## FrAsTeO6 in #149
r2SCAN meta-GGA results
a: 5.030 Å
lattice parameter c: 7.060 Å

## HfRhNiSn in #216, (110) surface, 9.0 Å thick film
r2SCAN meta-GGA results
surface energy γ: 1.5 J m-2

## NbV5MoMn in #38
BEEF-vdW results
remark: doubtful: it includes the strain energy of another functional's geometry
Nb6MoMn–V6MoMn mixing energy (Cmmm endmembers as reference): 29.98 meV atom⁻¹

## CuGePSe in #160, neutral V_Ge, 28-atom host supercell
r2SCAN meta-GGA results
density of states within about 0.4 eV of the Fermi energy: 0.381 states/eV per atom